Computed values

crystal & system & functional & remark & result \\
\hline
OH-terminated amorphous InGaZnO$_4$ (6.9 OH nm⁻²) & reaction O-H* + Hf(NMe2)4 → O-Hf(NMe2)3* + HNMe2 (Hf(NMe2)4 = tetrakis(dimethylamido)hafnium) at a full inhibitor layer of (dimethylamino)trimethylsilane (bound by SiMe3(NMe2) + H* → SiC3H9* + C2H7N; 3.4 per nm²), simulation cell cross-section 1.16 nm² & optB88-vdW//r2SCAN+rVV10 & not checked against measurements; a surface atom is drawn up, over an unknown barrier; one patch of a glass that a learned potential made; the slab has a lower form & reaction energy to the adsorbed products, relative to the separated reactants 0.65 eV; reaction energy to the fully separated products, referenced to the separated reactants 0.59 eV \\
reactant complex of the gas-phase reaction HfI4 + Si(OH)3(Si(OH)3) → Hf(Si(OH)3)I3 + SiI(OH)3 & singlet; second reactant: a molecular model of an oxygen vacancy, which is an Si-Si bond; surface modeled: silica & ωB97X-D3(BJ) & - & Si–I distance (bond formed in the reaction) 3.46 Å; Mayer bond order for the silicon–iodine bond established in the course of the reaction 0.07 \\
diamond (C) & point defect Nb$_{\mathrm{C}}$, off-centre Nb configuration, q = +1, n$_{def}$ = 1 × 10^20 cm^-3, phonon–electron scattering omitted & PBEsol (partly with r2SCAN force constants) + T-matrix and Boltzmann transport & the same calculation in r2SCAN missed its lab check on dopants that give free carriers; from a small supercell, whose images affect the defect strongly & κ$_L$ at 200 K 701 W/(m·K); κ$_L$ at 400 K 381 W/(m·K); κ$_L$ at 600 K 339 W/(m·K) \\
aqueous conversion of [CeCl(H2O)7]²⁺ (dodecahedral, doublet) to [CeCl(H2O)6]²⁺ (capped trigonal prismatic, doublet) & any H2O consumed or released counted as liquid water & LC-ωPBE-D3(BJ)/SMD//B3LYP-D4 with no outer waters & not checked against measurements & standard Gibbs free energy change at 25 °C 5.0 kJ/mol \\
adsorbate-free Ir(111) & O atom (bonded to H and O, and to Ir of the surface) of intact adsorbed H2O2, at a coverage of 0.98/nm² & RPBE ΔSCF on r2SCAN+rVV10 geometries & at best metastable, as a reacted form is lower & O 1s XPS peak position on a Fermi-referenced binding-energy scale calibrated with one measured line 533.07 eV \\
amorphous gallium zinc oxide with an atomic Ga:Zn ratio of 5:1 & O atom (bonded to 3 Ga; to 4 Ga without the defect; 2.26 Å from the defect) at an O vacancy holding two H (charge 0; as two H on metals; the missing O was bonded to 2 Ga and 2 Zn; nearest metals Zn at 1.8 Å, Ga at 2.0 Å, Ga at 2.1 Å, Zn at 2.3 Å and Ga at 3.3 Å) & DFT-r2SCAN & such values missed their lab check; a learned potential made the glass & ¹⁷O C_Q 5.30 MHz; asymmetry η$_Q$ of the quadrupole coupling tensor 0.34 \\
polar orthorhombic ZrO$_2$ (S.G. 29, Pca21), 3.12% O site vacancies, uncompensated & (111) film, biaxial misfit strain -2%, Zr$_{32}$O$_{62}$ computational cell & r2SCAN+rVV10 & - & mean Born charge of zirconium 5.29 e; mean Born charge of oxygen -2.73 e \\
pair of neutral C and La atoms in vacuum & projectile: La, target: C at rest, energy: lab frame, scattering: classical, potential: repulsive part, state: lowest found & scalar-relativistic r2SCAN & not checked against measurements & cross-section for nuclear stopping at an energy of 1256 eV 534 eV Å²; cross-section for nuclear stopping at an energy of 3769 eV 932 eV Å²; cross-section for nuclear stopping at an energy of 12565 eV 1470 eV Å²; cross-section for nuclear stopping at an energy of 37695 eV 1950 eV Å² \\